1. TaNi₂Si₂ (I4/mmm), at 10 GPa: WC electronic DOS in a window of about ±0.2 eV centered on the Fermi energy 0.501 states/eV per atom
2. W₂SiGe (Pmmm): r2SCAN (remark: without LO-TO splitting) highest phonon wavenumber at q = 0 (without LO–TO splitting) 334 cm-1
3. ScBi₂S₄Br (C2/m): HSE06 lowest optical phonon frequency at Γ (imaginary shown as negative) 41.58 cm-1
4. K₂MgGeTe₄ (I4̄2m): B3PW91 theoretical minimum vertical band gap 1.949 eV